Simulation summary

Within HSE06+D3, Zr3SeS5 [R3] (biaxial ε∥ = +0.5%, (0001) plane) is found to have a strain normal to the (0001) plane of -0.196 %.
GaSbSeTe2 [Cm] was studied in r²SCAN+D3(BJ), where its density of states within about 0.4 eV of the Fermi level equals 0.139 states/eV per atom.
Within MACE-MPA-0 (machine-learned potential), Al2CS [I-42d] is found to have an elastic constant C44 of 80.96 GPa, a Poisson's ratio (Hill average) of 0.289, a longitudinal speed of sound in a polycrystal of 8.431 km/s, a transverse speed of sound in a polycrystal of 4.593 km/s and an elastic Debye temperature of 617.4 K.
Within PBEsol, Ba2SrSO6 [Fm-3m] (at 3 GPa) is found to have a lowest optical phonon at the zone centre (negative if imaginary) of 118.3 cm⁻¹, a mean electronic relative permittivity of 4.210, a long-wavelength refractive index (mean over directions) of 2.052 and a birefringence (extraordinary less ordinary index) of 0.000.
Within HSE06+D3(BJ), TiW3S5Te3 [P3m1] is found to have a calculated band gap of 0.0 eV.
Pb3PtS7Te [R3m] (with the lattice vectors of Sn3PtS7Te) was studied in r2SCAN (remark: doubtful: differences from other cells or methods may come from unequal k-meshes, smearings or other settings; without LO-TO splitting), where its top optical phonon equals 319 cm-1.
LiZrIrSi [F-43m] was studied in MS2, where its energy of formation equals -0.8 eV/atom.
Al5P2AsSb2 [R3m] was studied in PBEsol, where its transverse speed of sound in a polycrystal equals 3.191 km/s and its elastic Debye temperature equals 365.6 K.